DFT results

According to r2SCAN+rVV10, GaB2As2Sb in Imm2, orthorhombic has a formation energy per atom of 0.1 eV per atom.